amorphous SiO2 with 4.1 OH per nm², carrying the product of O-H* + RuCp2 → O-Ru(C5H5)* + CpH, reaction Ru(C5H5)* + H2 → RuH(C5H5)* + H* (with that H on an atom that held the fragment), 1.45 nm² cell, gas at 10 Pa
functional: transition-state theory on ωB97M-V//r2SCAN+rVV10
remark: not checked against measurements; one patch of a glass that a learned potential made; the precursor's own reaction is doubtful; the slab has a lower form
log10[k(250 °C)/s⁻¹] for the adsorbed precursor state reacting: 3.3

amorphous Si3N4, surface groups: 4.3 NH2/nm² + 4.3 NH/nm², reaction BuCCH → C6H10* (in which the surface's Si-N bond parts; BuCCH = 1-hexyne), 1.16 nm² cell, gas at 10 Pa
functional: transition-state theory on optB88-vdW//r2SCAN+rVV10
remark: r2SCAN+rVV10 missed its lab check on sticking probabilities; its edge-sharing tetrahedra may be unusually reactive; one patch of a glass that a learned potential made; the slab has a lower form; with estimated vibrations
log10[k(250 °C)/s⁻¹] for the adsorbed precursor state reacting: -10.2